First-principles data

K3TaNb2O9 (space group Amm2), neutral K vacancy (site 2 of 2), 30-atom cell | PBEsol | mean outward displacement of first-shell atoms from the defect site: 0.026 Å | maximum atomic displacement in the host lattice: 0.039 Å